First-principles data

crystal, system, theory, remark, "surface excess energy per unit area relative to the parent crystal and gaseous HCl at 0 K, averaged over both sides [J/m²]", total energy referenced to the bulk monoclinic (P21/c) crystal and isolated HCl molecules at T = 0 K [meV per cation], E_ads per HCl on the clean slab (negative if exothermic) [eV]
free-standing (111) slab of polar orthorhombic (Pca21) ZrO2 with 5 cation layers, "polar along c, each face carrying 1 HCl per 46 Å² surface cell", LDA on r2SCAN+rVV10 geometries, not checked against measurements; includes the effect of the field from its faces' net charge; it may have no barrier to the lower form; only metastable, 0.871, 288.8, -1.894